{"compound": "m-O₂Zr", "system": "Y–vacancy complex (Y_Zr–V_O), charge 0, spin 1/2, on the O site with 3 Zr at a mean 2.09 Å, about C1 symmetry, nucleus: Zr with 7 O at 2.06 to 2.27 Å, 3.4 Å from the atom with the most spin", "method": "DD-PBE0 on HSE06 geometries", "remark": "not checked against measurements", "e²qQ/h (⁹¹Zr) [MHz]": -27.0}
{"compound": "ordered Hf₀.₅Zr₀.₅O₂", "space_group": "Pc, No. 7", "system": "La substituting for Hf (La_Hf), polar orthorhombic phase, Hf and Zr in alternate (001) planes, charge +2, spin 3/2, about C1 symmetry, nucleus: Zr with 7 O at 2.03 to 2.28 Å, 8.26 Å from the atom with the most spin", "method": "DD-PBE0 on HSE06 geometries", "remark": "a lower, rearranged state exists; the defect's images may have set the spin's place", "e²qQ/h (⁹¹Zr) [MHz]": 23.3, "net unpaired spin inside the atomic Voronoi polyhedron [electrons]": 0.008}